Simulation summary

Task: estimate the Boltzmann equation in r2SCAN+rVV10 result for hexagonal La<sub>3</sub>AgSnSe<sub>7</sub> (P6<sub>3</sub>).
Answer: share of the lattice thermal conductivity that is tunnelling between modes at 300 K by the Boltzmann equation in r2SCAN 13.88 %, ratio of the best direction's lattice thermal conductivity to the worst's at 300 K by the Boltzmann equation in r2SCAN 1.44, lattice thermal conductivity in its worst direction at 300 K by the Boltzmann equation in r2SCAN 1.00 W/(m K), mean width of the phonons, as a share of their frequency, at 300 K by the Boltzmann equation in r2SCAN 1.78 % and mean lattice thermal conductivity at 300 K by the Boltzmann equation in r2SCAN 1.15 W/(m K)